First-principles data

single adsorbed Rh atom on Rh(111) surface-alloyed with Mn to 25% of the top layer / DFT (PBEsol) (remark: the same calculation in r2SCAN+rVV10 missed its lab check on metal adatoms; the added element's arrangement is assumed) / adsorption energy from the free atom (negative if bound): -5.179 eV
single Co adatom on the Cu_0.75Si_0.25 top layer of Cu(100) / r2SCAN+rVV10 (remark: this method missed its lab check on metal adatoms; the adatom is metastable, as it's lower once it enters or rearranges the surface; the added element's arrangement is assumed) / adsorption energy from the free atom (negative if bound): -3.476 eV
single Cu adatom on the Co_0.75Zn_0.25 top layer of Co(0001) / RPBE (remark: the same calculation in r2SCAN+rVV10 missed its lab check on metal adatoms; the added element's arrangement is assumed) / adsorption energy from the free atom (negative if bound): -2.556 eV
adsorbed Al monomer on clean θ-TaN(0001) (Ta-terminated) / r2SCAN+rVV10 (remark: this method missed its lab check on metal adatoms; the program warned about an electronic state; the slab's magnetism may be an artefact) / adsorption energy from the free atom (negative if bound): -4.177 eV
single Ru adatom on Mo(110)-(2×1)-O with 0.5 ML of O in threefold hollow sites / RPBE (remark: the same calculation in r2SCAN+rVV10 missed its lab check on metal adatoms; a lower site may have been missed; the adatom is metastable, as it's lower once it enters or rearranges the surface) / adsorption energy from the free atom (negative if bound): -4.153 eV
single Mo adatom on the Ta_0.75Pt_0.25 top layer of Ta(110) / DFT (PBEsol) (remark: the same calculation in r2SCAN+rVV10 missed its lab check on metal adatoms; the added element's arrangement is assumed) / adsorption energy from the free atom (negative if bound): -5.770 eV
lone Ru adatom on Ru(0001) strained biaxially by −1.5% / RPBE (remark: the same calculation in r2SCAN+rVV10 missed its lab check on metal adatoms; functionals disagree on its spin) / adsorption energy from the free atom (negative if bound): -4.670 eV
a single Mo adatom on monolayer MoTe2 / rev-vdW-DF2 (remark: the same calculation in r2SCAN+rVV10 missed its lab check on metal adatoms; the adatom is metastable, as it's lower once it enters or rearranges the surface; functionals disagree on its spin) / adsorption energy from the free atom (negative if bound): -1.220 eV
single fluorine adatom on the clean (100) surface of silicon with a p(2×2) buckled-dimer reconstruction / r2SCAN+rVV10 (remark: not checked against measurements) / adsorption energy from the free atom (negative if bound): -5.650 eV
a single Pb adatom on monolayer MoS2 / rev-vdW-DF2 (remark: the same calculation in r2SCAN+rVV10 missed its lab check on metal adatoms) / adsorption energy from the free atom (negative if bound): -1.165 eV
Ir adatom on W(110) / RPBE (remark: the same calculation in r2SCAN+rVV10 missed its lab check on metal adatoms) / adsorption energy from the free atom (negative if bound): -7.085 eV
a single Cl adatom on bare tetragonal W2N(001), of the β-Mo2N type / rev-vdW-DF2 (remark: not checked against measurements; the surface is metastable, as it has a lower form) / adsorption energy from the free atom (negative if bound): -4.218 eV
Au adatom on Ag(111) / r2SCAN+rVV10 (remark: this method missed its lab check on metal adatoms) / adsorption energy from the free atom (negative if bound): -3.099 eV
a single Cu adatom on one layer of pseudomorphic Pt on Ir(111) / RPBE (remark: the same calculation in r2SCAN+rVV10 missed its lab check on metal adatoms; the added element's arrangement is assumed) / adsorption energy from the free atom (negative if bound): -2.516 eV
Ti/graphene (single adatom) / rev-vdW-DF2 (remark: the same calculation in r2SCAN+rVV10 missed its lab check on metal adatoms) / adsorption energy from the free atom (negative if bound): -1.779 eV
individual Mo atom on an uncovered GaAs(110) substrate / HSE06+D3(BJ)//r2SCAN+rVV10 (remark: the same calculation in r2SCAN+rVV10 missed its lab check on metal adatoms; it lies within the top layers, so is no ordinary adatom; D3's coefficients switch near this geometry; functionals disagree on its spin) / adsorption energy from the free atom (negative if bound): -2.922 eV
single Mo adatom on monolayer h-BN / HSE06+D3(BJ)//r2SCAN+rVV10 (remark: the same calculation in r2SCAN+rVV10 missed its lab check on metal adatoms) / adsorption energy from the free atom (negative if bound): -0.375 eV
individual Si atom on an uncovered TiN(100) substrate / r2SCAN+rVV10 (remark: not checked against measurements; the program warned about an electronic state) / adsorption energy from the free atom (negative if bound): -4.235 eV
Ti adatom on Ti(0001) / r2SCAN+rVV10 (remark: this method missed its lab check on metal adatoms) / adsorption energy from the free atom (negative if bound): -4.198 eV